(11-20) Ag2ZrCl6 surface in R-3, 9.9 Å thick layer / HSE / calculated band gap Eg 3.78 eV
(100) KPbF2Br surface in Cmcm, 8.9 Å thick layer / N12-SX / calculated band gap Eg 5.05 eV
La3ScO6 in Amm2, (010) surface, 18.7 Å film / HSE / calculated band gap Eg 4.06 eV
Mg2Hf2ZnCd3 in Fmmm / BLYP / calculated band gap Eg 0.00 eV
(11-20) MgCd2SSe2 surface in P3m1, 9.7 Å thick layer / HSE / calculated band gap Eg 0.75 eV
(11-20) CoAg surface in P3m1, 6.7 Å thick layer / HSE / calculated band gap Eg 0.00 eV
Cs2K2OsO4 in C2/m / r2SCAN+D3(BJ) / calculated band gap Eg 0.77 eV
(10-10) PdNi5 surface in P-62m, 7.5 Å thick layer / HSE12s / calculated band gap Eg 0.00 eV
(100) AlSiP3 surface in Pnma, 11.7 Å thick layer / GGA-PBEsol (remark: doubtful: the gap is so narrow that the bands may be crossed or inverted) / calculated band gap Eg 0.11 eV
NiAs-type CoS in P63/mmc, (10-10) surface, 8.6 Å film / r²SCAN / calculated band gap Eg 0.00 eV
(10-10) Sr2CdO3 surface in P-3m1, 12.3 Å thick layer / HSE / calculated band gap Eg 2.63 eV
Cs4RbCuSb2 in R-3m / HSE12 / calculated band gap Eg 1.46 eV
YAu3Ga2 in C2/m, (100) surface, 7.6 Å film / HSE / calculated band gap Eg 0.00 eV
(010) AgBi2O3F surface in P21/m, 3.5 Å thick layer / HSEsol+SOC / calculated band gap Eg 3.55 eV
Sr2Pd2Au2As2BiSb in Imma / HSE / calculated band gap Eg 0.00 eV
ScHI2 in R3m / HSE06+D3(BJ) / calculated band gap Eg 2.72 eV
ScTi4Rh5 in P4/mmm / r²SCAN / calculated band gap Eg 0.00 eV
PbZnSe2 in P63mc, 2D sheet, 1-layer / evGW0@PBEsol / calculated band gap Eg 1.85 eV
(10-10) α-lithium iodate surface, 18.7 Å thick layer / SCAN / calculated band gap Eg 3.84 eV; vs measured: bulk LiIO3 (P63): band gap = 4.0 eV (298 K)
ordered Zn0.2Cd0.8S0.4Te0.6 in Cm / HSE / calculated band gap Eg 0.95 eV
MgZr2As2 in P4/mbm / SG4 / calculated band gap Eg 0.00 eV
Y3Au2Zn in P4/mmm / HSE / calculated band gap Eg 0.00 eV
Cs2Pt3Te4 in Fmmm, (110) surface, 9.0 Å film / HSE / calculated band gap Eg 0.00 eV
(110) LaYAgCu surface in F-43m, 10.2 Å thick layer / r²SCAN / calculated band gap Eg 0.00 eV
Pd4Cu5 in Immm / HSE / calculated band gap Eg 0.00 eV
(11-20) Sc4PtNi3 surface in R-3m, 11.2 Å thick layer / HSE / calculated band gap Eg 0.00 eV
In4As3PS8Se8 in C2 / HLE16 / calculated band gap Eg 1.70 eV
(110) Zr2PdGa surface in P4/mmm, 10.7 Å thick layer / r²SCAN / calculated band gap Eg 0.00 eV
AA-stacked graphite (carbon), 2D sheet, 1-layer / rev-vdW-DF2 / calculated band gap Eg 0.00 eV; vs measured: C (graphene): band gap = 0.0 eV (monolayer, large-area graphene, zero-gap)
IrZn2Ge in P63/mmc / HSE / calculated band gap Eg 0.00 eV
SbAsTe3 in Pnma / sX-LDA / calculated band gap Eg 0.61 eV
MnSeTe in P3m1, 2D sheet, 2-layer / HSE / calculated band gap Eg 0.00 eV